crystal  symmetry  system  method  remark  result
ordered Sc₀.₂In₀.₈N  Cm, no. 8  Nᵢ[0] center, supercell of 30 atoms  r2SCAN+rVV10  -  net spin moment of the cell 1.016 μB; largest spin moment on one atom 0.309 μB
scheelite-type calcium tungstate  -  Ru_Ca center, dopant: Ru, 25%  r2SCAN  -  net spin moment of the cell 4 μB; largest spin moment on one atom 3.212 μB
hafnium chromium aluminum carbide Hf₃CrAl₂C₂  P3m1, no. 156  Nᵢ[0] center, supercell of 32 atoms  HSE06  -  net spin moment of the cell 8.142 μB; largest spin moment on one atom 2.388 μB
L21 Co₂FeSi  -  Rh_Fe center, 1-in-8 replacement  HSE06  doubtful  net spin moment of the cell 45 μB
scheelite-type scandium vanadate  I4₁/a, no. 88  Te_V center, 1-in-4 replacement  r2SCAN+rVV10  -  net spin moment of the cell 1 μB; largest spin moment on one atom 0.401 μB
copper molybdate-III  P1̄, no. 2  Co_Cu center, 1-in-4 replacement  r2SCAN+rVV10  not the ground state  net spin moment of the cell 6 μB; largest spin moment on one atom 2.616 μB
CuPbAsO4  P-1  neutral O interstitial, 28-atom cell  optB88-vdW  -  net spin moment of the cell 1.999 μB; largest spin moment on one atom 0.518 μB
NaYO2  C2/c  neutral Y vacancy (site 1 of 2), 32-atom cell  PBEsol  -  net spin moment of the cell 3 μB; largest spin moment on one atom 0.413 μB
CrAl₇ intermetallic  Fm3̄m, no. 225  Cr_Al[0] center (next to 12 Al), supercell of 32 atoms  rev-vdW-DF2  doubtful  net spin moment of the cell 12.26 μB
orthorhombic AgCNS  -  vanadium replacing Ag, 1-in-8 replacement  PBEsol  -  net spin moment of the cell 4 μB
GaAl₅N₅P  Cm, no. 8  V_Al[0] center (site 2 of 5), supercell of 36 atoms  r2SCAN  -  net spin moment of the cell 1 μB; largest spin moment on one atom 0.268 μB
B₃P₂Sb  P3m1, no. 156  B_P[0] center (site 4 of 4), supercell of 48 atoms  r2SCAN  doubtful: the moment doesn't fit the electron count, so bands are partly filled on this k-mesh  net spin moment of the cell 0.673 μB; largest spin moment on one atom 0.102 μB
Zn₅SSe₃Te  R3m, no. 160  As_S center, 1-in-4 replacement  PBEsol  doubtful: the moment doesn't fit the electron count, so bands are partly filled on this k-mesh  net spin moment of the cell 0.554 μB; largest spin moment on one atom 0.060 μB
magnesium zirconium titanium oxide MgZrTiO₅  Cmc2₁, no. 36  Sc_Ti center, 1-in-6 replacement  r2SCAN+D3(BJ)-ATM  -  net spin moment of the cell 1 μB; largest spin moment on one atom 0.437 μB
HfSn₃S₇Se  Cm, no. 8  As_S center (site 5 of 7), 1-in-14 replacement  BEEF-vdW  -  net spin moment of the cell 1 μB; largest spin moment on one atom 0.296 μB
lithium osmium hydride Li₄OsH₆  R3̄c, no. 167  V_Os[0] center, supercell of 44 atoms  MGGAC  -  net spin moment of the cell 2 μB; largest spin moment on one atom 0.728 μB
yttrium zirconium oxide Y₂ZrO₅  C2/c, no. 15  V_Y[0] center, supercell of 32 atoms  r2SCAN  -  net spin moment of the cell 3 μB; largest spin moment on one atom 0.842 μB
LaScGeO5  C2/c  Zr substituting for La, 1 in 4  TASK  -  net spin moment of the cell 1 μB; largest spin moment on one atom 0.749 μB
CaMg2S3  P-3m1  neutral Mg interstitial, 24-atom cell  LDA  doubtful  net spin moment of the cell 0.000 μB
NaNb3O8  Pmmn  N substituting for O (site 4 of 5), 1 in 32  r2SCAN  -  net spin moment of the cell 1 μB; largest spin moment on one atom 0.695 μB
ScNiAlO4  Imma  neutral Sc-on-Ni antisite, 28-atom cell  r2SCAN+rVV10  not the ground state  net spin moment of the cell 5 μB; largest spin moment on one atom 1.626 μB
BaCuSi2O6  I4/mmm  neutral H interstitial, 40-atom cell  r2SCAN  -  net spin moment of the cell 5 μB; largest spin moment on one atom 0.881 μB
sodium iron selenide Na₂FeSe₂  Ibam, no. 72  Feᵢ[0] center, supercell of 30 atoms  r2SCAN  not the ground state  net spin moment of the cell 26 μB; largest spin moment on one atom 3.372 μB
cesium strontium cadmium chloride Cs₂SrCdCl₆  Fm3̄m, no. 225  V_Cl[0] center, supercell of 30 atoms  r2SCAN+D4  -  net spin moment of the cell 1 μB; largest spin moment on one atom 0.258 μB